With RPBE, we obtain for Mo<sub>3</sub>WN<sub>2</sub> (space group Imm2) a calculated band-gap energy of 0.0 eV.
As measured, BeO (P63mc) has a band gap of 10.6 eV. Calculations on wurtzite beryllium oxide (space group P6<sub>3</sub>mc) with SCAN yield a calculated band-gap energy of 8.5 eV.